First-principles data

Formula; Space group; System; Functional; Remark; Solution energy of Ag under Mo-rich conditions, relative to bulk Ag [eV]; Solution energy of Ag under C-rich conditions, relative to bulk Ag [eV]
molybdenum monocarbide (MoC); P6̄m2, No. 187; Ag-for-Mo substitution, Δμi ≤ 0 and vacancy E_f ≥ 0 as the only bounds on the rich limits, no limits from other compounds; RPBE on r2SCAN geometries; not checked against measurements; 5.07; 4.70